Calculated properties

[r2SCAN+rVV10] AlPO4(10-10) on a GaPO4(10-10) substrate, lattice match 2: shortest interatomic distance across the interface = 1.75 angstrom
[r2SCAN+rVV10] In(110) on an InSe(0001) [P63/mmc] substrate: shortest interatomic distance across the interface = 3.55 angstrom, potential step due to the interface dipole = -0.272 eV
[r2SCAN+rVV10] ZrRu(110) on an AlGaN2(010) [wurtzite (10-10)] substrate, lattice match 3: shortest interatomic distance across the interface = 2.17 angstrom, potential step due to the interface dipole = -0.144 eV
[r2SCAN+rVV10] ScAl3(111) on a trigonal La2O3(0001) substrate: shortest interatomic distance across the interface = 1.92 angstrom, potential step due to the interface dipole = 2.20 eV
[r2SCAN+rVV10] Co2Al9(101) on a V2O5(001) substrate: shortest interatomic distance across the interface = 1.76 angstrom, potential step due to the interface dipole = -3.03 eV
[r2SCAN+rVV10] Fm-3m YB12(110) on F-43m AlP(110): shortest interatomic distance across the interface = 1.94 angstrom, potential step due to the interface dipole = -0.943 eV
[r2SCAN+rVV10] CrSi2(10-10) on a cubic HfO2(110) substrate: shortest interatomic distance across the interface = 1.75 angstrom
[r2SCAN+rVV10] P-3m1 TiSe2(0001) on P42/nmc ZrO2(101): shortest interatomic distance across the interface = 3.13 angstrom, potential step due to the interface dipole = -0.500 eV